Calculated properties

Crystal  Case  Theory  Remark  Result
gaseous WSCl  name: chlorosulfidotungsten  ωB97X-D3(BJ)  -  q_Hirshfeld(W) 0.39 e; q_Hirshfeld(S) -0.21 e; q_Hirshfeld(Cl) -0.18 e; net Hirshfeld spin population at the W site 3.03; net Hirshfeld spin population at the S site -0.09; net Hirshfeld spin population at the Cl site 0.06
gaseous WEtCl5  name: pentachloro(ethyl)tungsten  ωB97X-D3(BJ)  -  q_Hirshfeld(W) 0.56 e; Hirshfeld (stockholder) charge of the coordinated ethyl group -0.01 e; lowest Hirshfeld partial charge on any Cl atom -0.16 e; Hirshfeld charge of the most positive chlorine atom -0.09 e
gaseous WCp2H⁺  triplet, cation of: bis(cyclopentadienyl)hydridotungsten  ωB97X-D3(BJ)  -  q_Hirshfeld(W) 0.41 e; q_Hirshfeld per Cp ligand 0.33 e; Hirshfeld net atomic charge of the lone H substituent at the central W -0.06 e; net Hirshfeld spin population at the W site 1.61; Hirshfeld spin population on each cyclopentadienyl ligand 0.18; integrated spin density on the monoatomic H ligand of the central W (Hirshfeld partitioning) 0.02
gaseous W(C2H4)(CO)4  name: tetracarbonyl(ethylene)tungsten  ωB97X-D3(BJ)  -  q_Hirshfeld(W) 0.16 e; Hirshfeld charge on the C2H4 ligand 0.01 e; lowest Hirshfeld charge on any carbonyl ligand -0.08 e; Hirshfeld charge of the most positive CO ligand 0.00 e
gaseous WO(OMe)2⁻  doublet, anion of: dimethoxooxotungsten  ωB97X-D3(BJ)  -  q_Hirshfeld(W) 0.17 e; Hirshfeld net atomic charge of the lone O substituent at the central W -0.47 e; least positive Hirshfeld partial charge on a methoxide ligand -0.36 e; most positive Hirshfeld partial charge on a single methoxide ligand -0.34 e; net Hirshfeld spin population at the W site 0.89; integrated spin density on the monoatomic O ligand of the central W (Hirshfeld partitioning) -0.01
gaseous W(vinyl)F5⁺  doublet, rearranged, cation of: pentafluoro(vinyl)tungsten  ωB97X-D3(BJ)  -  q_Hirshfeld(W) 1.04 e; lowest Hirshfeld partial charge on any F atom -0.13 e; Hirshfeld charge of the most positive fluorine atom 0.02 e; net Hirshfeld spin population at the W site 0.75; lowest spin population on an individual fluorine atom from Hirshfeld analysis 0.01; maximum Hirshfeld spin population on a single F atom 0.08
gaseous WCl2(NH2)⁺  triplet, cation of: amidodichlorotungsten  ωB97X-D3(BJ)  a ground state's spin is unsure  q_Hirshfeld(W) 0.75 e; per-atom Cl Hirshfeld charge 0.03 e; Hirshfeld charge on the NH2 ligand 0.19 e; net Hirshfeld spin population at the W site 1.82; spin population (Hirshfeld) of each chlorine atom 0.11; Hirshfeld spin density on the amido ligand -0.03
gaseous WMe⁻  quintet, anion of: methyltungsten  ωB97X-D3(BJ)  -  q_Hirshfeld(W) -0.61 e; Hirshfeld charge of the methyl ligand -0.39 e; net Hirshfeld spin population at the W site 3.91; Hirshfeld spin population of the methyl group 0.09